Calculated properties

1. Si₂Cl₆* on Si-terminated NiSi₂(111): r²SCAN+rVV10//rev-vdW-DF2 (remark: the same calculation in rev-vdW-DF2 missed its lab check) adsorption energy ΔE_ads (exothermic negative) -0.51 eV, E_f [HCl(g)/SiH₄(g)/H₂(g) reference] -5.43 eV